Computed values

1. α-cristobalite SiO2(101) surface with 4.9 single silanol groups per nm², band of the bend of CH bonded to two C and Hf (mixed with the C-C stretch of CH bonded to two C and Hf; the 2nd highest in wavenumber of 7 such; 2 modes per cell) at the reacting site after the step O-H* + Hf(MeCp)2Me(OMe) → O-Hf(MeCp)Me(OMe)* + MeCpH, 1.6 nm² per periodic cell: rev-vdW-DF2 (remark: such values missed their lab check in r2SCAN+rVV10; the product may have lower forms) ω_harm (intensity-weighted mean) 1230 cm⁻¹